DFT results

| Formula | Space group | Case | Functional | Remark | Result |
|---|---|---|---|---|---|
| ordered Hf0.5Zr0.5O2 | Pc, monoclinic | Ta_Hf, polar orthorhombic phase, Hf and Zr in alternate (001) planes, charge -1, spin 1, about C1 symmetry, nucleus: Hf with 7 O at 2.05 to 2.22 Å, 3.48 Å from the atom with the most spin | PBEsol on HSE06 geometries | hardly checked against measurements for such a metal; the isotropic part lacks core polarization | isotropic ¹⁷⁷Hf hyperfine coupling a 11.1 MHz; axial ¹⁷⁷Hf hyperfine coupling b (A∥ = a + 2b) -0.33 MHz |
| gas-phase dissociative electron attachment e⁻ + Nb(iPr)F4 → Nb(iPr)F3 + F⁻ | - | - | r2SCAN-D4//ωB97X-D3(BJ) | not checked against measurements | thermochemical threshold energy at 0 K 2.30 eV |